{"formula": "Na4HCl3", "sg": "Pm-3m, cubic", "xc": "rSCAN", "remark": "doubtful: it includes the strain energy of another functional's geometry", "enthalpy of mixing ΔH_mix from the Fm-3m end members NaCl and NaH [meV per atom]": 42.29}
{"formula": "Na4H3Cl", "sg": "Pm-3m, cubic", "xc": "AM05", "remark": "doubtful: it includes the strain energy of another functional's geometry", "enthalpy of mixing ΔH_mix from the Fm-3m end members NaCl and NaH [meV per atom]": 63.81}